Simulation summary

| Formula | System | Functional | Remark | Initial-state contribution to the O 1s binding energy shift from the average over O atoms in the defect-free film [eV] | Initial-state contribution to the O 1s binding energy shift, referenced to the same atom with no defect present [eV] |
|---|---|---|---|---|---|
| a-InGaZnO4 (cooling rate 270 K/ps) | O atom (bonded to 3 In; to 2 In and 1 Ga without the defect; 2.54 Å from the defect) at interstitial H (charge -1; as a hydroxyl; nearest metals Zn at 2.6 Å, Zn at 2.7 Å, Zn at 2.8 Å, In at 2.9 Å and In at 3.3 Å) | DFT-r2SCAN | not checked against measurements; a learned potential made the glass; metals trap two of the electrons, and in HSE06 such forms are almost never as stable as charge +1; includes a lasting rearrangement of the glass; without the cell's charged background, about 0.2 eV higher per unit of positive charge; with the core hole its sign may differ | -0.26 | -0.12 |